gaseous Mg(allyl), name: (allyl)magnesium
functional: binary-encounter-Bethe (BEB) theory on Hartree-Fock orbitals with an ωB97M-V threshold
remark: this method missed its lab check
peak electron-impact total ionization cross section (TICS): 11.1 Å²

α-cristobalite SiO2(101) with 4.9 single silanols per nm², band of the Hf-O stretch of OH bonded to Hf (mixed with the bend of OH bonded to Hf; the lower in wavenumber of 2 such; 2 modes per cell) at the reacting site before the step Hf-O-H* + HfCl4 → Hf-O-HfCl3* + HCl (earlier: HfCl4 binds at O-H and loses Cl as HCl, then H2O replaces the grafted group's Cl with OH, releasing HCl (three times)), 1.6 nm² cell
functional: DFT (PBEsol)
remark: not checked against measurements
out-of-plane IR intensity per cell: 2.2 km/mol

α-aluminum oxide [R-3c], (Zn<sub>Al</sub> + Cl<sub>O</sub>) complex, charge +1, spin 1/2, about C1 symmetry, nucleus: Cl with 3 Al at 2.14 to 2.25 Å and 1 Zn at 2.41 Å, part of the defect, 2.7 Å from the atom with the most spin
functional: DD-PBE0 on HSE06 geometries
remark: the isotropic part lacks core polarization
³⁵Cl isotropic hyperfine coupling constant: 1.13 MHz
anisotropic ³⁵Cl hyperfine parameter b (A∥ = a + 2b): 2.04 MHz

a-InGaZnO (In:Ga:Zn = 1:4:1), O atom (bonded to 1 In and 2 Ga at 1.84 to 2.11 Å), non-defective cell, melt-quench realization 4
functional: LAK on r2SCAN geometries
remark: such values missed their lab check; a learned potential made the glass
C_Q(¹⁷O): 5.81 MHz

amorphous Ga-Zn oxide (Ga:Zn = 1:2), Zn atom (with a share of the trapped electrons; neighbours O at 2.02, 2.03 and 2.16 Å; nearest metal Zn at 2.34 Å; 2.7 Å from the defect) at interstitial H (charge -1; as a hydroxyl; nearest metals Zn at 2.4 Å, Zn at 2.4 Å, Zn at 2.4 Å, Zn at 2.7 Å and Ga at 2.9 Å)
functional: r2SCAN meta-GGA
remark: such values missed their lab check; a learned potential made the glass; it may ionize in a larger cell; metals trap two of the electrons, and in HSE06 such forms are almost never as stable as charge +1; includes a lasting rearrangement of the glass
⁶⁷Zn quadrupole coupling constant (C_Q): -20.6 MHz
quadrupole asymmetry parameter η: 0.70

clean InSb (110), reaction Zn(C2H5)2(g) → ZnC2H5* + C2H5* (dissociative adsorption; ZnC2H5 goes to the Sb atom and C2H5 to the In atom) at two bonded surface atoms (bare In and bare Sb), surface supercell of 1.80 nm²
functional: transition-state theory on ωB97M-V//r2SCAN+rVV10
remark: r2SCAN+rVV10 missed its lab check on barriers
log10 k (s⁻¹) for barrier crossing from the adsorbed state, 300 °C: 7.2
log10 k (s⁻¹) for barrier crossing from the adsorbed state, 400 °C: 8.0
log10 k (s⁻¹) for barrier crossing from the adsorbed state, 500 °C: 8.5

(0001) face of beta-Si<sub>3</sub>N<sub>4</sub> carrying 6.0 NH<sub>2</sub> and 6.0 NH groups per square nanometer, etch step (*N)2(*NH)TiF + HF(g) + H2O(g) → (*N)2TiF2···*NH2 + H2O(g) (HF adding across the Ti-N back bond (to *NH), with H2O as the proton's relay; Ti in place of the reacting Si atom), in-plane cell area of 1.50 nm²
functional: transition-state theory on HSE06-D3(BJ)//r2SCAN+rVV10 with a ωB97M-V cluster correction
remark: r2SCAN+rVV10 missed its lab check on barriers; a lower path may exist
log₁₀ of the surface reaction rate constant k (s⁻¹) from the adsorbed state at 25 °C: -5.1
log₁₀ of the surface reaction rate constant k (s⁻¹) from the adsorbed state at 250 °C: 2.6
log₁₀ of the surface reaction rate constant k (s⁻¹) from the adsorbed state at 600 °C: 6.8

second transition state in the aqueous oxidation of the Si-H bond of Si-H at a corner of a ten-atom cage cut from silicon and capped with H, as on a (111) face (a cluster model of silicon) by ClO⁻, 3 further explicit waters, etchant at 1 mol/L, multistep oxidation; at this point: H-O forms, Si-H breaks and O-Cl breaks
functional: ωB97M-V/SMD//B3LYP-D4
Wiberg bond index (WBI) for the Si-H bond to the departing group: 0.65
IAO partial charge of the central Si: 0.40 e
IAO charge on the leaving H: -0.09 e

a free-standing (011) film of 8 cation layers cut from polar orthorhombic (Pca21) Hf0.5Zr0.5O2, polar axis c, Hf and Zr in alternate planes, with 3 H2O taken up on each face per 37 Å² cell
functional: r2SCAN+rVV10
remark: this method missed its lab check; includes the effect of the field from its faces' net charge; the bare film is only metastable
binding energy per adsorbed H<sub>2</sub>O relative to the pristine film (negative for favorable binding): -1.543 eV

wurtzite GaN [P63mc], Sn on Ga's site next to a vacancy of N, in its lowest form at each charge
functional: DD-r2SCAN
remark: not checked against measurements
trace of the relaxation volume tensor for q = +1, E<sub>F</sub> at the VBM: 4.8 Å3
relaxation volume (charge state +1, electron reservoir at the CBM): 10.8 Å3
linear strain dependence of the formation energy under in-plane biaxial tension on (001), defect charge +1, Fermi level pinned at the valence band edge: -100 meV/%
rate of change of the formation energy with uniaxial-stress tensile strain along [100], q = +1, Fermi energy at the valence band edge, lowest value over orientations: -80 meV/%
upper limit over orientations of the formation energy vs. tensile strain slope, uniaxial stress along [100], charge +1, Fermi energy at the valence band edge: 22 meV/%

bilayer of PtSSe (Se-Pt-S from the bottom) on GaS sliding from AbbA BcA to AbbA CaB stacking, site letters run upward, cations lowercase and anions uppercase, layers constrained to equal in-plane lattice constants
functional: HSE06-D3(BJ) on r2SCAN+rVV10 geometries
remark: not checked against measurements
change in the electrostatic potential discontinuity, top-side minus bottom-side vacuum: 66.6 mV
switchable out-of-plane polarization P_2D (half the absolute change in dipole per area): 0.295 pC/m

isolated Sn atom on the clean (10-10) surface of wurtzite-phase ZnO
functional: r2SCAN+rVV10
d<sub>min</sub>(adatom–O) at the saddle point of the lowest-energy hopping path: 2.17 Å
vertical distance above the clean surface's outermost atom at the saddle of the minimum-barrier hop: 1.68 Å
Bader partial charge at the lowest-barrier hop's transition state: 0.78 e
abs(μ<sub>spin</sub>) on the adatom (Hirshfeld, easiest-hop saddle): 0.44 μ_B

boron arsenide (BAs) [F-43m], Fe_B substitutional defect at a 90° Shockley partial with B core, Burgers vector 1/6⟨112⟩, line along ⟨110⟩, glide plane (111), core structure: glide set, with the double-period reconstruction, one defect per 13.5 Å of line
functional: HSE06 on r2SCAN geometries
remark: not checked against measurements
thermodynamically stable defect charge state at the core, midgap Fermi level: 0.00 e
thermodynamically stable defect charge state in bulk, midgap Fermi level: -1 e
+1/0 charge-state transition energy at the dislocation core, referenced to the bulk valence band edge: 0.44 eV
Fermi level above the bulk VBM at which the defect in the bulk changes between charge states 0 and -1: 0.58 eV

Sc-Al compound ScAl [Pm-3m], Pd solute, element-rich limits at μ<sub>i</sub> = μ<sub>i</sub>(pure element) or where a vacancy formation energy reaches zero, other compounds neglected
functional: optB86b-vdW on r2SCAN geometries
remark: the same calculation in r2SCAN missed its lab check; may not be converged with the cell's size; this route is in doubt
equilibrium E<sub>a</sub> for Sc-vacancy-assisted diffusion from the ground-state site, Sc-rich: 3.70 eV
equilibrium activation energy for diffusion by the Sc vacancy mechanism, relative to its most stable site (Al-rich limit): 1.65 eV

amorphous indium-zinc oxide (5:1 In:Zn), In atom (bonded to 5 O; 3.37 Å from the defect) at an O vacancy holding one H (charge +1; as H on metal; the missing O was bonded to 2 In and 1 Zn; nearest metals Zn at 1.9 Å, In at 2.2 Å, In at 2.5 Å, Zn at 3.2 Å and In at 3.2 Å)
functional: LAK on r2SCAN geometries
remark: such values missed their lab check, which had only other elements; a learned potential made the glass
¹¹⁵In quadrupole coupling C_Q (eQV_zz/h): -217 MHz

missing Si atom near the SiO<sub>2</sub>/4H-SiC(1-100) interface, 1.0 Å into the 4H-SiC from interface 1, at a site bonded to 3 C + 1 O, Fermi level at the VBM of 4H-SiC, against Si
functional: r2SCAN meta-GGA
remark: one site in one model; includes a wider rearrangement of the stack; its rebonding leaves an atom further out short of a bond; not checked against measurements
E<sub>f</sub> (q = -4): 16.98 eV

adsorbed In monomer at a type-B step (triangular microfacet) on Pd(111)
functional: transition-state theory on r2SCAN+rVV10 with PBEsol's prefactor
remark: this method missed its lab check on barriers; the slab's magnetism may be an artefact
step-edge diffusion hop rate per path along the lower side of the step at 25 °C: 920000 s⁻¹
step-edge diffusion hop rate per path along the lower side of the step at 100 °C: 1.7e+07 s⁻¹
step-edge diffusion hop rate per path along the lower side of the step at 250 °C: 4.7e+08 s⁻¹
step-edge diffusion hop rate per path along the lower side of the step at 400 °C: 2.9e+09 s⁻¹

TiF<sub>4</sub>/SiHCl<sub>3</sub>/H<sub>2</sub> thermal ALD of Ti<sub>5</sub>Si<sub>3</sub> (dosed in that order) on Si/Ti-terminated Ti<sub>5</sub>Si<sub>3</sub>(0001), doses: 10 Pa for 2 s then 100 Pa for 10 s then 100 Pa for 10 s, with 5 s purges
functional: a mean-field microkinetic model on rev-vdW-DF2 (worse than guessing on published processes)
remark: this model missed its lab check; some by-products' volatility is assumed; etching; that may be false, as this functional puts deposition too far uphill; the amount may depend on the film's assumed reach
net areal density of Si atoms added per cycle at 300 °C: -1.9 atoms/nm²
net areal density of Ti atoms added per cycle at 300 °C: -3.2 atoms/nm²
net areal density of Si atoms added per cycle at 400 °C: -5.6 atoms/nm²
net areal density of Ti atoms added per cycle at 400 °C: -9.4 atoms/nm²

clean Si<sub>0.25</sub>Ge<sub>0.75</sub>(001) with the 2×1 reconstruction, band of the wag of PH2 bonded to Si (one mode per cell) at the reacting site after the step PH3(g) → PH2* + H* (at the two atoms of one dimer (bare Si and bare Si)), simulation cell of 2.5 nm²
functional: rev-vdW-DF2
remark: not checked against measurements; the product may have lower forms
out-of-plane IR intensity per cell: 1.6 km/mol

amorphous-phase Al<sub>3</sub>O<sub>3</sub>N, reaction Al-N + H2 → Al-H + H-N of one molecule with one Al-N bond, for the bond that gave the lowest TS in the search
functional: rev-vdW-DF2 on r2SCAN+rVV10 geometries
remark: barely checked against measurements; a learned potential made the glass; probably about 0.2 eV too low, to judge by coupled cluster on molecules; the search is unsure in glasses with a metal
ΔE‡ relative to the molecule's lowest minimum beside the bond: 0.58 eV

hydroxylated hexagonal La2O3(0001), with 10.0 OH per nm², band of the bend of OH bonded to two La (mixed with the bend of OH bonded to three La; one mode per cell) at the reacting site after the step O-H* + HfCl4 → O-HfCl3* + HCl, 1.2 nm² cell
functional: DFT (PBEsol)
remark: not checked against measurements; one of several forms of this termination; the product may have lower forms; less sure, as it couples to atoms that were held; rough, from few k-points
infrared intensity per cell, sum of the two in-plane polarizations: 57 km/mol

amorphous indium-zinc oxide (1:3 In:Zn), O atom (neighbours Zn at 1.95 Å (which has 4 O), Zn at 1.97 Å (4 O), Zn at 2.14 Å (4 O), In at 2.19 Å (5 O); 2.58 Å from the defect) at interstitial H (charge -1; as H on metal; nearest metals Zn at 1.7 Å, Zn at 1.8 Å, Zn at 2.4 Å, Zn at 3.0 Å and Zn at 3.3 Å)
functional: r2SCAN meta-GGA
remark: not checked against measurements; a learned potential made the glass; it may ionize in a larger cell; usually not the lowest form at this charge; without the cell's charged background, about 0.2 eV higher per unit of positive charge; with the core hole its sign may differ
initial-state O 1s core-level shift (CLS) from the mean O binding energy in the defect-free film: -0.56 eV
defect-induced initial-state shift in the O 1s binding energy of the same atom: -0.45 eV

aqueous cleavage of the Si-Sb bond of SiF3-SbH2 (a cluster model of antimony-doped silicon) by HF, associative alternative to the lowest reaction path identified, at 1 M etchant with 3 more explicit waters
functional: DLPNO-CCSD(T)/CBS//B3LYP-D4 plus ωB97M-V/SMD solvation
remark: this method missed its lab check
Gibbs free energy barrier at 25 °C (largest rise from the reactants or any preceding minimum): 79.3 kJ/mol

*Al(CH<sub>3</sub>)<sub>2</sub>Cl → *Al(CH<sub>3</sub>)<sub>2</sub> + *Cl on NiAl(100) (Al-terminated)
functional: harmonic transition-state theory on rev-vdW-DF2
remark: this method missed its lab check on barriers; it probably has a faster way to split
lg(k<sub>fwd</sub>/s⁻¹) at 200 °C: 11.1
lg(k<sub>fwd</sub>/s⁻¹) at 300 °C: 11.4
lg(k<sub>fwd</sub>/s⁻¹) at 400 °C: 11.6
log10 of the reverse rate constant in s⁻¹ at 300 °C, per site at unit coverages: 9.5
log10 of the reaction probability per gas-surface collision at 300 °C: 0.0

Ge(111), with one H on each top Ge atom, after replacing 0.8 H per nm² by Cl, 1.25 nm² cell
functional: rev-vdW-DF2//r2SCAN+rVV10
remark: r2SCAN+rVV10 missed its lab check on level shifts
change in the vacuum level from the unmodified surface, with potentials aligned deep in the slab: 0.30 eV

the gas-phase ligand exchange TaH2Br3 + AlH3 → TaH3Br2 + AlH2Br
functional: transition-state theory with Eckart tunneling on PBE0-D3(BJ)//ωB97X-D3(BJ)
remark: not checked against measurements; in ωB97M-V at 300 °C it's limited by collisions, so only an upper bound; overstated, as the saddle lies below the reactants; the pair may be trapped as a complex
log10 rate constant (cm3 molecule-1 s-1, 100 °C, high-P limit): -9.4
log10 rate constant (cm3 molecule-1 s-1, 200 °C, high-P limit): -9.3
log10 rate constant (cm3 molecule-1 s-1, 300 °C, high-P limit): -9.3
log10 rate constant (cm3 molecule-1 s-1, 400 °C, high-P limit): -9.3

AlSb [F-43m], cleavage on the (111) plane, cut between atomic planes 2.67 Å apart, with Al outermost on one side and Sb on the other
functional: r2SCAN meta-GGA
remark: may depend on the slab's thickness
energy per unit area to pull the two halves far apart without relaxation: 2.217 J m-2

Ru(0001) slab with an ordered (2×2) overlayer of O adatoms in threefold hcp positions (¼ monolayer), C atom (bonded to 3 H and N; one of 4 alike) of intact adsorbed Mo(NtBu)2(NMe2)2, coverage 0.57 × 10¹⁴ cm⁻²
functional: r2SCAN ΔSCF on r2SCAN+rVV10 geometries
remark: its lab check passed, but had no case like this
E<sub>B</sub>(C 1s) (E<sub>F</sub> = 0, calibrated to one experimental line): 284.73 eV

additional titanium atom in the amorphous Al<sub>2</sub>O<sub>3</sub> matrix, net charge +3, mean of the cells
functional: PBEsol on r2SCAN geometries
remark: not checked against measurements; a learned potential made the glass; a lower path may be missing
diffusion barrier for 10 Å of travel starting at the global-minimum site: 3.98 eV

short-circuited RuO<sub>2</sub>(100)/Hf<sub>0.5</sub>Zr<sub>0.5</sub>O<sub>2</sub>(001)/RuO<sub>2</sub>(100) capacitor with a polar Pca2_1 film and O-terminated electrodes, 8 cation planes thick, ordered alloy, rutile RuO2 strained to fit the film, abrupt single-domain model, polarization counted from cubic fluorite, with 1 O added for each outermost cation at its top interface, polarized away from the top interface, at the interface that the polarization points toward
functional: r2SCAN+rVV10
remark: not checked against measurements; the film reconstructed here
interlayer spacing between the last cation layer of the film and the first electrode layer: 1.52 Å
out-of-plane buckling of the electrode's atomic layer adjacent to the film: 0.53 Å
electrode Bader charge (half nearest the interface): -2.14 e/nm²
Bader atomic charge averaged over the film's outermost O atoms: -1.14 e
largest outward offset of the film's O from its terminal cation layer: 1.28 Å

hydroxylated monoclinic HfO<sub>2</sub>(-111) with terminal and bridging OH densities of 2.3 and 2.3 nm⁻² respectively, band of the skeletal bend at C bonded to two C and N (mixed with the bend of CH bonded to two C; the highest in wavenumber of 3 such; one mode per cell) at the reacting site after the step OH* + aniline → NHPh* + H2O, simulation cell of 1.3 nm²
functional: r2SCAN+rVV10
remark: the product may have lower forms
relative contribution of the named vibration to the band: 50 %

regular Si atom (as a self-trapping site) near the interface of SiO2 on Si(110), 4.4 Å into the amorphous SiO2 from interface 1, at a site bonded to 4 O, Fermi level at the VBM of Si
functional: HSE06 hybrid DFT
remark: one site in one model; not checked against measurements
E<sub>form</sub> in charge state q = 0, referenced to the as-built neutral configuration: 0.00 eV